First-principles data

With hybrid DFT (HSE06), we obtain for a Si dangling bond (backed by three N) with added H near the interface of SiO2 on Si3N4 (model 2) (2.3 Å into the amorphous Si3N4 from interface 1) (remark: one site in one model; shallow levels aren't counted; a lower structure may be missing) a stable charge across the gap of amorphous Si3N4 of 0.00 e.